DFT results

B1 Co1 Lu1 N1 (space group #129) | HSE06 | average DOS within approximately ±0.2 eV of the Fermi level 0.103 states/eV per atom | Voigt–Reuss–Hill shear modulus 126.3 GPa | E_Hill 318.4 GPa | elastic stiffness coefficient c11 351.9 GPa | elastic stiffness coefficient c12 147.5 GPa | elastic stiffness coefficient c13 151.6 GPa
Al2 Cu1 Nb1 (space group #123) | LDA | average DOS within approximately ±0.2 eV of the Fermi level 0.270 states/eV per atom | mean Fermi velocity ⟨v_F⟩ 5.903 10⁵ m/s